Calculated properties

hybrid DFT (HSE06) predicts that a pair made of Sn substituting for In and a Zn vacancy in monoclinic InGaZnO4 (space group P2/m) (Ga and Zn ordered in rows, charge 0, spin 1/2, on the In site with 6 O at a mean 2.19 Å, about C1 symmetry, nucleus: Zn with 4 O at 1.97 to 1.99 Å, 1.99 Å from the atom with the most spin) (remark: this charge is never the stable one; the isotropic part lacks core polarization) has a principal ⁶⁷Zn hyperfine value (smallest in size) of -14.4 MHz, a principal ⁶⁷Zn hyperfine value (middle in size) of -14.7 MHz and a principal ⁶⁷Zn hyperfine value (largest in size) of -17.9 MHz.

hybrid DFT (HSE06) gives Ru substituting for Zn in wurtzite ZnO (charge +3, spin 1/2, about Cs symmetry, nucleus: Zn with 4 O at 1.96 to 2.08 Å, 3.42 Å from the atom with the most spin) (remark: the isotropic part lacks core polarization) a principal ⁶⁷Zn hyperfine value (smallest in size) of 2.23 MHz, a principal ⁶⁷Zn hyperfine value (middle in size) of 2.47 MHz and a principal ⁶⁷Zn hyperfine value (largest in size) of 4.85 MHz.

hybrid DFT (HSE06) predicts that a pair made of substitutional Ge and substitutional Zn in Si-I (charge -1, spin 1/2, about Cs symmetry, nucleus: Zn with 3 Si at 2.35 Å and 1 Ge at 2.55 Å, part of the defect, 2.55 Å from the atom with the most spin) (remark: sensitive to the k-mesh; the isotropic part lacks core polarization) has a principal ⁶⁷Zn hyperfine value (smallest in size) of 8.39 MHz, a principal ⁶⁷Zn hyperfine value (middle in size) of -20.5 MHz and a principal ⁶⁷Zn hyperfine value (largest in size) of -20.9 MHz.